Simulation summary

| Crystal | Symmetry | Method | Width of hyperbolic range [eV] | Mean interband ε2 from 800 to 2500 nm |
|---|---|---|---|---|
| La3PdAu3 | Imm2 | r²SCAN | 0.00 | 39 |
| Zn4GaAl4 | I4/mmm | r²SCAN | 0.00 | 33 |